{"compound": "Cs2CuAuI6", "space_group": "I4/mmm", "method": "MS2", "remark": "doubtful: it includes the strain energy of another functional's geometry", "formation energy [eV/atom]": -0.86}